hydroxylated α-cristobalite SiO2(101) with 4.9 single silanols per nm², reaction O-WCl4* + SiH4 → O-WHCl3* + SiH3Cl (ligand swap with a co-reactant; following O-H* + WCl5 → O-WCl4* + HCl; the grafted W is bonded to one O and one OH of the surface), surface cell area 1.63 nm² by r2SCAN+rVV10 -> TS distance between the W and H atoms that become bonded 1.80 Å, TS distance between the Si and Cl atoms that become bonded 2.38 Å, transition-state interatomic distance of the H–Si bond broken in the reaction 1.70 Å, transition-state interatomic distance of the W–Cl bond broken in the reaction 2.52 Å, lower bound on the imaginary vibrational wavenumber of the transition state 202 cm-1
Hf0.5Zr0.5O2 + 3.12 at.% Ca (cation basis), orthorhombic Pbca, antipolar, with 1.56% of O sites empty to balance the dopant charge, lattice-matched to the polar phase's (111) plane under -2% biaxial strain, own minimum-energy orientation, cation disorder from a single Zr16Hf15CaO63 SQS by HSE06 on r2SCAN+rVV10 geometries (remark: not checked against measurements) -> calculated E_gap (counting any defect levels) 5.47 eV
B2 ScAg (Pm-3m), (110) top surface, current along [001], single crystal with fully diffuse surfaces by r2SCAN + a Boltzmann size-effect model (remark: not checked against measurements; its bulk resistivity comes from a calculation that missed its lab check) -> resistivity of a 5 nm wide square wire at 295 K 29.5 μΩ-cm, resistivity of a 10 nm wide square wire at 295 K 24.3 μΩ-cm, resistivity of a 20 nm wide square wire at 295 K 21.7 μΩ-cm
MgF2(110) facet, ligand transfer F* + BCl3 → Cl* + BFCl2, which hands Cl to a top Mg atom (originally bonded to 5 F), surface unit cell of 1.58 nm² by RPBE//r2SCAN+rVV10 (remark: r2SCAN+rVV10 missed its lab check on barriers; a higher saddle may lie on the way; no saddle was found; the ligand ends on another atom) -> Ea,overall (largest rise from any state to a later one, incl. desorption) 0.25 eV
a Si dangling bond (backed by two O and one Si) near the interface of SiO2 on Si0.75Ge0.25(110) strained to Si, 1.4 Å into the amorphous SiO2 from interface 1, total charge +1, reaction: Si-H + H on an anion → bare Si + H2 by HSE (remark: one path at one site in one model; this method missed its lab check) -> energy barrier from the initial state to the transition state 0.44 eV, energy of the transition state relative to the final state 0.33 eV, ΔE_rxn 0.11 eV
amorphous Ta2O5 surface bearing 4.7 OH groups per nm², acetylacetone (enol) adsorbed, 1.27 nm² surface unit cell by r2SCAN+rVV10 (remark: one patch of a glass that a learned potential made; the slab has a lower form) -> μ_cell(after adsorption) − μ_cell(before adsorption), positive for the positive end outward 0.07 e Å, zero-point energy correction to the adsorption energy 0.07 eV, harmonic adsorption entropy at 250 °C and 1 bar -208 J/(mol K)
amorphous InGaZnO4 with a low mass density of 5.53 g cm⁻³, O atom (bonded to 2 Ga and 1 Zn; 3.09 Å from the defect) at an O vacancy holding one H (charge +1; as H on metal; the missing O was bonded to 1 In and 2 Ga; nearest metals Ga at 1.7 Å, In at 2.2 Å, Ga at 2.5 Å, Zn at 3.0 Å and Ga at 3.5 Å) by r²SCAN (remark: such values missed their lab check; a learned potential made the glass) -> oxygen-17 quadrupolar coupling C_Q 5.19 MHz, quadrupolar asymmetry 0.76
clean Co(0001), F atom (bonded to Mo; F-Mo 1.83 Å; one of 2 alike) of intact adsorbed MoF6, surface concentration Γ = 1.19 nm⁻² by r2SCAN ΔSCF on r2SCAN+rVV10 geometries (remark: not checked against measurements; at best metastable, as a reacted form is lower; a charge-transfer final state, so the main line may lie higher) -> F 1s XPS chemical shift referenced to F bonded to Mo in the free MoF6 molecule after addition of the adsorbate-free surface's work function -4.65 eV, screening term in ΔEB(F 1s) relative to Mo-bound F in MoF6(g), with the adsorbate-free work function φ added to the Fermi-referenced EB -3.37 eV